Calculated properties

With SCAN, we obtain for MnRuBi₂P₂ [Pm] (remark: doubtful: it includes the strain energy of another functional's geometry) an energy of mixing from MnRuP4 and MnRuBi4 in the P2/m structure of 91.15 meV/atom.